According to DFT-PBEsol, Lu2ScS4 (Cm, monoclinic) has an enthalpy of formation of -2.07 eV atom⁻¹.

According to DFT (LDA), GeSi6C (P3m1, trigonal) has an enthalpy of formation of 0.29 eV atom⁻¹.

At the BEEF-vdW level, RuNiCu2Al4 (Pmmm, orthorhombic) shows an enthalpy of formation of -0.47 eV atom⁻¹.

At the mBEEF level, ordered Mg0.2Zn0.8Te (R-3m, rhombohedral) (remark: doubtful: it includes the strain energy of another functional's geometry) shows an enthalpy of formation of -0.27 eV atom⁻¹.

According to DFT-PBEsol, IrCoNi2Si2 (P4mm, tetragonal) has an enthalpy of formation of -0.49 eV atom⁻¹.

According to DFT-PBEsol, TlInTi2O7 (C2) has an enthalpy of formation of -2.20 eV atom⁻¹.

According to vdW-DF3-opt1, Ga4BSb5 (I-4, tetragonal) has an enthalpy of formation of -0.01 eV atom⁻¹.

At the PET-OMat-S (machine-learned potential) level, TiCuZnAl (Pmmm, orthorhombic) shows an enthalpy of formation of -0.25 eV atom⁻¹.